Computed values

EAM (force field) run on δ-Pd2Al3(0001), 10.4 Å slab finished: surface energy per unit area = 0.88 J m⁻²
r²SCAN run on KNi2Se2 (I4/mmm), (100) surface, 5.8 Å film (remark: doubtful: it includes the strain energy of another functional's geometry) finished: surface energy per unit area = 0.50 J m⁻²
PBE run on Ga3AsSb2 (Imm2), (010) surface, 19.0 Å film (remark: doubtful: it includes the strain energy of another functional's geometry) finished: surface energy per unit area = 0.44 J m⁻²
PBEsol run on rock-salt NbC (Fm-3m), (001) surface, 13.4 Å film (remark: doubtful: it includes the strain energy of another functional's geometry) finished: surface energy per unit area = 1.67 J m⁻²; vs measured: NbC (Fm-3m): mean surface energy = 2.35 J/m²
r²SCAN run on BaSeS (Cc), (010) surface, 9.8 Å film (remark: doubtful: it includes the strain energy of another functional's geometry) finished: surface energy per unit area = 0.58 J m⁻²
PBEsol run on wilkmanite (trinickel tetraselenide) (C2/m), (001) face, 10.5 Å slab finished: surface energy per unit area = 1.04 J m⁻²
r²SCAN run on MgO (Fm-3m), (001) surface, 10.4 Å film (remark: doubtful: it includes the strain energy of another functional's geometry) finished: surface energy per unit area = 1.06 J m⁻²; vs measured: surface energy = 1.2 J/m² ((001) face, extrapolated to 0 K, cleavage or contact angle)
PBEsol run on MnP-type FeP (Pnma), (100) surface, 5.1 Å film (remark: not the ground state) finished: surface energy per unit area = 2.81 J m⁻²